Calculated properties

At the vdW-DF-cx level, Sr2HfZrO6 [P4/mcc] (remark: doubtful: it includes the strain energy of another functional's geometry) shows a total-energy difference E − E(ordered I4/m) of 0.314 meV per atom.
According to PBE+U, tetragonal Sr2TiSnO6 [P4/mbm] (remark: doubtful: it includes the strain energy of another functional's geometry) has a total-energy difference E − E(ordered I4/m) of -0.982 meV per atom.
According to PBE0, tetragonal strontium magnesium tungstate [P4/mcc] (remark: doubtful: it includes the strain energy of another functional's geometry) has a total-energy difference E − E(ordered I4/m) of 109.2 meV per atom.
At the LDA level, Sr2HfSnO6 [P4/mcc] (remark: doubtful: it includes the strain energy of another functional's geometry) shows a total-energy difference E − E(ordered I4/m) of 5.582 meV per atom.
At the HSE06 level, tetragonal Sr2HfTiO6 [P4/mbm] (remark: doubtful: it includes the strain energy of another functional's geometry) shows a total-energy difference E − E(ordered I4/m) of 1.231 meV per atom.
According to RPBE+U, tetragonal Sr2ZrTiO6 [P4/mbm] (remark: doubtful: it includes the strain energy of another functional's geometry) has a total-energy difference E − E(ordered I4/m) of 4.710 meV per atom.
According to r2SCAN, tetragonal Pb2RuNbO6 [P4/mbm] (remark: doubtful: it includes the strain energy of another functional's geometry) has a total-energy difference E − E(ordered I4/m) of 0.905 meV per atom.
According to LAK, Sr2RuSnO6 [P4/mbm] (remark: doubtful: it includes the strain energy of another functional's geometry) has a total-energy difference E − E(ordered I4/m) of -19.52 meV per atom.
At the LDA level, Sr2ZrSnO6 [P4/mbm] (remark: doubtful: it includes the strain energy of another functional's geometry) shows a total-energy difference E − E(ordered I4/m) of 9.601 meV per atom.
According to LDA, tetragonal strontium nickel tungstate [P4/mbm] (remark: doubtful: it includes the strain energy of another functional's geometry) has a total-energy difference E − E(ordered I4/m) of 62.58 meV per atom.
According to LDA, tetragonal strontium gallium tantalate [P4/mcc] (remark: doubtful: it includes the strain energy of another functional's geometry) has a total-energy difference E − E(ordered I4/m) of 28.75 meV per atom.
According to PBEsol, tetragonal La2ScAlO6 [P4/mbm] has a total-energy difference E − E(ordered I4/m) of 13.97 meV per atom.
According to r2SCAN, tetragonal Sr2TiIrO6 [P4/mbm] (remark: doubtful: it includes the strain energy of another functional's geometry) has a total-energy difference E − E(ordered I4/m) of 12.00 meV per atom.
At the WC level, tetragonal Sr2TiRuO6 [P4/mbm] (remark: doubtful: it includes the strain energy of another functional's geometry) shows a total-energy difference E − E(ordered I4/m) of -2.804 meV per atom.
According to r2SCAN, tetragonal Sr2NiTeO6 [P4/mcc] (remark: not the ground state; doubtful: it includes the strain energy of another functional's geometry) has a total-energy difference E − E(ordered I4/m) of 120.0 meV per atom.
At the LAK level, tetragonal Sr2HfRuO6 [P4/mbm] (remark: doubtful: it includes the strain energy of another functional's geometry) shows a total-energy difference E − E(ordered I4/m) of 41.03 meV per atom.
According to PW91, Ba2ZrSnO6 [P4/mmm] (P4/mmm order with 33% unlike pairs) (remark: doubtful: it includes the strain energy of another functional's geometry) has a total-energy difference E − E(ordered I4/m) of 17.02 meV per atom.
At the BLYP level, tetragonal Sr2GaSbO6 [P4/mbm] (remark: doubtful: it includes the strain energy of another functional's geometry) shows a total-energy difference E − E(ordered I4/m) of 13.25 meV per atom.